Calculated properties

HSE06 hybrid DFT predicts that the (101) surface of Ti2IrGe2 (P4/mnc) (9.6 Å film) (remark: doubtful: it includes the strain energy of another functional's geometry) has an E_surf of 1.37 J/m².
DFT (PBEsol) gives the (110) surface of tetragonal RbAuC2 (P4/mmm) (15.8-Å-thick slab) an E_surf of 0.13 J/m².
DFT (PBEsol) gives the (10-11) surface of rhombohedral Ir3Co2 (R-3m) (4.6-Å-thick slab) an E_surf of 3.10 J/m².
r2SCAN+SOC gives the (110) surface of TiPt2Cu (P4/mmm) (6.8 Å film) an E_surf of 1.56 J/m².
r2SCAN meta-GGA gives the (010) surface of orthorhombic Ca2PdCuAl4 (Amm2) (8.3-Å-thick slab) an E_surf of 1.31 J/m².
HSEsol predicts that the (001) surface of orthorhombic Ag2PO4 (Fddd) (8.9-Å-thick slab) (remark: doubtful: it includes the strain energy of another functional's geometry) has an E_surf of 0.76 J/m².
r2SCAN+rVV10 predicts that the (110) surface of cubic MnNiSn (F-43m) (4.1-Å-thick slab) has an E_surf of 1.53 J/m².
DFT (PBEsol) predicts that the (001) surface of cubic RhAsS (P213) (11.5-Å-thick slab) has an E_surf of 1.33 J/m².
r2SCAN+SOC gives the (001) surface of orthorhombic TaVSi (Pnma) (3.9-Å-thick slab) (remark: doubtful: it includes the strain energy of another functional's geometry) an E_surf of 2.97 J/m².
r2SCAN+D3(BJ)-ATM predicts that the (110) surface of orthorhombic BeCdSe2 (Pmc21) (13.5-Å-thick slab) has an E_surf of 0.43 J/m².
DFT-LDA gives the (110) surface of alpha-Co2Si (8.8-Å-thick slab) (remark: doubtful: it includes the strain energy of another functional's geometry) an E_surf of 3.32 J/m².
PET-OMat-S (machine-learned potential) gives the (100) surface of orthorhombic Ta2VRu5 (Pbam) (5.3-Å-thick slab) an E_surf of 2.76 J/m².
r2SCAN meta-GGA gives the (100) surface of monoclinic Sc2Au6In (C2/m) (8.7-Å-thick slab) an E_surf of 1.24 J/m².
HSE06 hybrid DFT gives the (110) surface of Nb3W4Mo (P4mm) (9.0 Å film) (remark: doubtful: it includes the strain energy of another functional's geometry) an E_surf of 3.11 J/m².
HSE06 hybrid DFT gives the (010) surface of monoclinic NaAuSe2 (P21/c) (16.7-Å-thick slab) an E_surf of 0.70 J/m².
r2SCAN meta-GGA gives the (001) surface of FeB-type HfSi (5.2-Å-thick slab) an E_surf of 2.48 J/m².